Simulation summary

## tetragonal Mg2Sc2Au2AgZn [P-4m2], Zn_Ag^0, 32-atom cell
SOGGA11 results
mean density of states in a window of roughly ±0.4 eV centred on E_F: 0.506 states/eV per atom

## hexagonal ScAgGa [P-6m2]
r2SCAN-L results
mean density of states in a window of roughly ±0.4 eV centred on E_F: 0.608 states/eV per atom

## trigonal MoReS2Te2 [P3m1], Bi_Re (site 1 of 2), 1 in 6
rVV10 results
mean density of states in a window of roughly ±0.4 eV centred on E_F: 0.465 states/eV per atom

## hexagonal Mn7P4 [P-6m2], V_Mn^0 (11-fold site), 33-atom cell
PBEsol results
mean density of states in a window of roughly ±0.4 eV centred on E_F: 0.872 states/eV per atom
degree of spin polarisation around E_F: 0.52 %
net spin magnetisation per cell: 33.54 μB
maximum atom-resolved spin moment: 3.454 μB

## orthorhombic Hf3AlN [Cmcm], Ta_Hf (15-fold site), 1 in 18
OFR2 results
mean density of states in a window of roughly ±0.4 eV centred on E_F: 0.477 states/eV per atom

## beta-ZrSi [Cmcm], Ga substituting for Si, 1 in 12
optB88-vdW results
mean density of states in a window of roughly ±0.4 eV centred on E_F: 0.336 states/eV per atom

## tetragonal WNi6Ga [P4/mmm]
OFR2 results
mean density of states in a window of roughly ±0.4 eV centred on E_F: 0.752 states/eV per atom

## Mg2Si [Pnma], Ag substituting for Mg (12-fold site), 1 in 16
r2SCAN+SOC results
mean density of states in a window of roughly ±0.4 eV centred on E_F: 0.216 states/eV per atom

## orthorhombic MoReS3Se [Pmm2], Bi_Re (next to 4 S and 2 Se), 1 in 4
HSE06+D3(BJ) results
mean density of states in a window of roughly ±0.4 eV centred on E_F: 0.216 states/eV per atom

## V5W4 [I4/mmm]
r²SCAN results
mean density of states in a window of roughly ±0.4 eV centred on E_F: 0.982 states/eV per atom

## monoclinic WB [C2/c]
rev-vdW-DF2 results
mean density of states in a window of roughly ±0.4 eV centred on E_F: 0.378 states/eV per atom

## Y2TiNbGe2 [P-4m2]
LDA results
mean density of states in a window of roughly ±0.4 eV centred on E_F: 0.868 states/eV per atom